crystal & symmetry & method & heat of formation [eV atom⁻¹] \\
\hline
Cu₃SiO₄ & Cmme & r2SCAN & -1.4 \\
K4BaNb5O15 & C2/m & r2SCAN & -2.9 \\
Ba₂Pd₁₂Ge₇ & P6̄ & r2SCAN & -0.6 \\
Ti₁₀Sn₃Sb₃ & P6̄2m & PBEsol & -0.5 \\
CsErSe₂ & R3̄m & r2SCAN+rVV10 & -2.0 \\
La₂NF & R3̄m & r2SCAN & -2.3 \\
Ag₆SiF₁₂ & P1̄ & r2SCAN & -1.8 \\
TiSb & P6₃/mmc & r2SCAN & -0.5 \\
Na2CuF4 & P21/c & r2SCAN+U & -2.5 \\
Li(NH₃)BH₄ & P2₁2₁2₁ & r2SCAN+rVV10 & -0.4 \\
AgNi₃O₂F₆ & P2/m & r2SCAN+U & -1.6 \\
BiNb₂O₆ & C2/m & r2SCAN & -2.4 \\
NbFe₄Au & F4̄3m & r2SCAN & 0.0 \\
Ca₂PF & R3̄m & r2SCAN & -2.2 \\
MgS₂O₇ & P1̄ & r2SCAN & -1.8 \\
KMgBr₃ & Pnma & r2SCAN & -1.8 \\